formula	space group	case	method	remark	result
CaMn2N2	P-3m1	-	r²SCAN	-	magnetic moment 0.00 Bohr magnetons per atom
cristobalite-type BPO4	-	temperature: 300, mass of: B, mass: 31.0	Boltzmann equation in r²SCAN, with B's mass set to 31	-	average lattice thermal conductivity at 300 K (BTE, r2SCAN) with the atomic mass of one element changed 52.18 W/m·K; lattice thermal conductivity along the most conductive direction at 300 K (BTE, r2SCAN, atomic mass of one element changed) 55.58 W/m·K; minimum over directions of the lattice thermal conductivity κl at 300 K from r2SCAN Boltzmann transport with mass substitution on one element 45.36 W/m·K; r2SCAN-BTE phonon thermal conductivity anisotropy factor (highest/lowest direction) at 300 K after changing the atomic mass of one element 1.23; κ_lat (avg., isotopically pure, 300 K, r2SCAN-BTE, mass of one element modified) 53.14 W/m·K; mean relative phonon linewidth at 300 K (BTE, r2SCAN, one element's mass changed) 0.70 %
Tm2Te3	Fddd	-	HSE	4f levels left out	theoretical bandgap energy 1.09 eV
CoNi2Ga2Ge	Amm2	spin-orbit: if heavy	phonons alone in r²SCAN, at 300 K	-	resistivity due to phonon scattering at 300 K, calculated with the r2SCAN functional and any correction for spin-orbit interaction 6.80 micro-ohm cm; r2SCAN electron mean free path at 300 K, including any spin-orbit correction 19.1 nm
Hf2Nb2C3	C2/m	-	r²SCAN	-	magnetic moment 0.00 Bohr magnetons per atom
Ag2ZnSiTe4	I-42m	temperature: 300	r²SCAN	-	highest principal lattice thermal conductivity (LTC) at 300 K from an r2SCAN phonon BTE calculation 1.57 W/m·K; κL (avg., isotopically pure, 300 K, r2SCAN-BTE) 1.43 W/m·K; 4ph scattering rate Γ_4ph normalised by the total rate for heat-carrying modes at 300 K (BTE with r2SCAN force constants) 21.3 %; r2SCAN BTE mean free path Λ50 at 50% thermal conductivity accumulation at 300 K 29.4 nm; a-axis lattice thermal conductivity at 300 K (r2SCAN, phonon BTE) 1.57 W/m·K; κL along b at 300 K (r2SCAN, phonon BTE) 1.57 W/m·K
(01-12) Tc4C surface	R-3m	-	r²SCAN	-	surface energy 2.83 J/m^2
BaRuO4	P21/c	-	derived from displacements and Berry phases for the dielectric response (r²SCAN)	-	lowest polar transverse optical phonon frequency ωTO 62 cm⁻¹